{"formula": "amorphous InGaZnO4 (cooled at 270 K/ps)", "case": "24 In atoms, defect-free, quenched sample 2", "xc": "r2SCAN", "remark": "not checked against measurements; a learned potential made the glass", "standard deviation of per-atom In 1s binding-energy shifts in the initial-state approximation [eV]": 0.25, "minimum initial-state ΔBE(In 1s) referenced to the average BE [eV]": -0.56, "maximum initial-state In 1s binding-energy shift relative to the mean over these atoms [eV]": 0.56}
{"formula": "wurtzite AlN", "sg": "P63mc", "case": "Hf on Al's site, charge +1", "xc": "HSE06", "nearest-neighbor Hf–N distance (3 N atoms) [Å]": 2.01, "Hf–N bond-stretching force constant (3 nearest N neighbours) [eV/Å²]": 17.0, "d(Hf–N) for the 4th nearest N atom [Å]": 2.04, "k_stretch(Hf–N) for the 4th nearest N [eV/Å²]": 13.7}
{"formula": "HCl on the Si0.5Ge0.5(100) surface bearing OH on Si and H on Ge of every dimer in the alternate-side configuration", "case": "intact molecule, surface coverage 0.82 nm^-2", "xc": "ωB97M-V//r2SCAN+rVV10", "remark": "not checked against measurements; one random arrangement of the alloy", "adsorbate binding energy Eb (more negative = stronger binding) [eV]": -0.44}
{"formula": "transition state for gas-phase ligand exchange between WF6 and TiCl4 to give WClF5 and TiCl3F", "case": "spin multiplicity 1, reaction step 1/2", "xc": "ωB97X-D3(BJ)", "modulus of the imaginary frequency ω‡ [cm⁻¹]": 90, "Hirshfeld charge of the first reactant fragment [e]": 0.04}